DFT results

We ran r²SCAN+rVV10 on LaIr2SnGe (space group Cmme) and found that its average DOS within approximately ±0.4 eV of the Fermi level is 0.537 states/eV per atom.

We ran r2SCAN on Au_Pd (12-fold site) in La-Pd-Cu compound LaPd8Cu4 (space group C2/m, #12) (1 in every 16 substituted) and found that its unit-cell parameter a is 10.23 angstrom, its b-axis lattice constant is 8.909 angstrom, its lattice parameter c is 5.020 angstrom, its average distance from the dopant site to its 12 nearest neighbors is 2.806 angstrom and its relative change in mean atomic volume is 0.696 %.

We ran r²SCAN+D3(BJ) on the (001) surface of pseudobrookite-type Sc2TiO5 (10.0 Å slab) and found that its surface energy γ is 1.23 J/m².

We ran AM05 on the (101) surface of Mg4Sc5Rh (space group P4/mmm) (9.6 Å film) and found that its vacuum work function is 2.67 eV.

We ran vdW-DF2 on Ga substituting for Ge in GeO2 (space group Pnma) (1 in 8) and found that its total spin magnetic moment of the cell is 1 μ_B and its largest single-site spin moment (m_max) is 0.272 μ_B.

We ran HSE06 on Al_Ge (site 2 of 2) in SnGeTe2 (space group Pm, #6) (1 in every 8 substituted) (remark: doubtful: it includes the strain energy of another functional's geometry) and found that its substitutional energy is -0.15 eV.

We ran r²SCAN+D3(BJ) on Au16Al7Ge (space group Cmmm) (middle pair) and found that its average DOS within approximately ±0.4 eV of the Fermi level is 0.228 states/eV per atom and its defect pairing energy (negative when pairing is favourable) is -0.037 eV.

We ran vdW-DF2 on the lithium uranium oxide LiUO3 (space group R3c, #161) and found that its computed width of the largest electronic gap close to E_F is 2.042 eV and its computed E_gap (HOMO-LUMO) is 0.822 eV.

When the scandium cobalt selenide Sc7Co2Se2 (space group Imm2, #44) is calculated with MACE-MPA-0 (machine-learned potential), the compression modulus is 81 GPa.

We ran r²SCAN+D3(BJ) on v_V^× (14-fold site) in V6Ge2P (space group P31m, #157) (27-site supercell) and found that its average DOS within approximately ±0.4 eV of the Fermi level is 0.731 states/eV per atom.

When Sr2Te5Se (space group Cmm2, #35) is calculated with HSE06+BSE, the median optical transition energy is 3.499 eV.

When Br_S (site 2 of 4) in Mg3Zn3S4Te2 (space group P3m1, #156) (1 in every 12 substituted) is calculated with r2SCAN, the unit-cell parameter a is 4.122 angstrom, the lattice parameter c is 20.29 angstrom, the average distance from the dopant site to its 4 nearest neighbors is 2.786 angstrom and the relative change in mean atomic volume is 2.936 %.

When the (100) surface of tantalum gallium nitride Ta4Ga2N (space group Pbam, #55) (10.8 Å slab) is calculated with r2SCAN, the average DOS within approximately ±0.2 eV of the Fermi level is 0.564 states/eV per atom.

When the (0001) surface of Sc-Pd-Al compound Sc4Pd2Al (space group R-3m, #166) (7.3 Å slab) is calculated with LDA, the vacuum work function is 2.87 eV.

We ran PBEsol on S_O (site 1 of 2) in calcium vanadium oxide Ca5VO6 (space group C2/m, #12) (1 in every 24 substituted) (remark: not the ground state) and found that its total spin magnetic moment of the cell is 12 μ_B and its largest single-site spin moment (m_max) is 2.255 μ_B.

We ran optB86b-vdW on Bi_Zn in hexagonal ZnTe (space group P63mc, #186) (1 in every 18 substituted) (remark: doubtful: the moment doesn't fit the electron count, so bands are partly filled on this k-mesh) and found that its total spin magnetic moment of the cell is 0.748 μ_B and its largest single-site spin moment (m_max) is 0.174 μ_B.

When a (100) film of Ti-Au compound TiAu (~14 Å thick, outermost Au replaced by Cu) is calculated with vdW-DF, the average DOS within approximately ±0.2 eV of the Fermi level is 1.096 states/eV per atom, the spin polarization ratio near the Fermi energy is 8.80 % and the largest single-site spin moment (m_max) is 1.266 μ_B.

When the (100) surface of CdHg4Se3Te2 (space group Imm2, #44) (6.7 Å slab) is calculated with PET-OMat-S (machine-learned potential), the surface energy γ is 0.15 J/m².

We ran optB88-vdW on the (100) surface of Cs2CuAuCl6 (space group I4/mmm) (3.6 Å film) and found that its ionisation energy is 5.29 eV.

We ran r2SCAN on the (100) surface of La-Zn-In compound La2Zn2In (space group P4/mbm, #127) (10.8 Å slab) and found that its surface energy γ is 0.97 J/m².

When the Ti-Nb-Al compound TiNb14Al (space group P4/mmm, #123) is calculated with HSE06, the average DOS within approximately ±0.4 eV of the Fermi level is 1.005 states/eV per atom.

When As_N (site 1 of 3) in barium chromium nitride Ba5CrN5 (space group C2/m, #12) (1 in every 20 substituted) is calculated with PBEsol, the substitutional energy is -0.06 eV.

When Mg substituting for Cu in L12 AuCu3 (space group Pm-3m) (1 in 24) is calculated with HSE06 (remark: doubtful), the average DOS within approximately ±0.4 eV of the Fermi level is 0.242 states/eV per atom.

When Cl_Se in Sc5Se4S (space group I4/m, #87) (1 in every 12 substituted) is calculated with LDA, the average DOS within approximately ±0.4 eV of the Fermi level is 0.568 states/eV per atom.

We ran PBEsol on a neutral Cd vacancy in CaCdPH (space group P63mc) (32-atom cell, from the pure elements) (remark: doubtful) and found that its defect formation energy is 3.01 eV.

When Ge_i^× in yttrium iron germanide Y4FeGe8 (space group Pmm2, #25) (26-site supercell) is calculated with r²SCAN+rVV10, the average DOS within approximately ±0.4 eV of the Fermi level is 0.394 states/eV per atom, the spin polarization ratio near the Fermi energy is -18.85 %, the total spin magnetic moment of the cell is 3.739 μ_B and the largest single-site spin moment (m_max) is 1.821 μ_B.

When WC-type MoC is calculated with PBEsol, the average DOS within approximately ±0.4 eV of the Fermi level is 0.231 states/eV per atom.

We ran PBEsol+DMFT on the magnesium titanium oxide MgTi4O8 (space group I-4m2, #119) and found that its largest paramagnetic-state d-shell local moment at long times is 0.194 μ_B and its largest equal-time local magnetic moment of any d shell is 1.258 μ_B.

When Ga_Al in Pt-Pd-Al compound Pt2PdAl (space group P4/mbm, #127) (1 in every 8 substituted) is calculated with rev-vdW-DF2, the average DOS within approximately ±0.4 eV of the Fermi level is 0.612 states/eV per atom.

We ran PBEsol on a (10-11) film of aluminum phosphide AlP3 (roughly 10 angstroms thick) and found that its electron affinity is 4.06 eV.

We ran r2SCAN on the zirconium platinum germanide ZrPtGe (space group Pnma, #62) (remark: doubtful: the average over energy may be far from the value at the Fermi level itself, and can even change the other way) and found that its average DOS within approximately ±0.4 eV of the Fermi level is 0.240 states/eV per atom.

When Ni_Co in Ta-Cr-Co compound Ta2CrCo3 (space group R-3m, #166) (1 in every 12 substituted) is calculated with HSE06, the average DOS within approximately ±0.4 eV of the Fermi level is 0.600 states/eV per atom.